DFT results

At the transition-state theory on optB88-vdW//r²SCAN+rVV10 (no better than guessing on published processes) level, the initial uptake of bis(ethylcyclopentadienyl)ruthenium with no inhibitor on bare WC(0001), ending in W versus methylated amorphous SiO2 (a model of SiOCH), with 2.8 Si-CH3 and 1.4 OH per nm² (precursor at 10 Pa) (remark: r2SCAN+rVV10 missed its lab check on sticking probabilities; first steps on ideal surfaces, not a film's selectivity; one patch of a glass that a learned potential made; the slab may have a lower form; this approach missed its lab check on selectivity; uptake on SiOCH may be too high; uptake on WC(0001) may be too high) shows a log10 of the uptake rate on WC(0001) over that on SiOCH (250 °C) of 14.7 and a log10 of the uptake rate on WC(0001) over that on SiOCH (350 °C) of 12.4.